Q: What does HSE give for K$_4$Rb$_2$Au$_4$BrCl (space group I$\bar{4}$m2) (remark: doubtful: it includes the strain energy of another functional's geometry)?
A: The mixing energy relative to Rb$_6$Au$_4$BrCl and K$_6$Au$_4$BrCl in the I4/mmm structure is 0.306 meV/atom.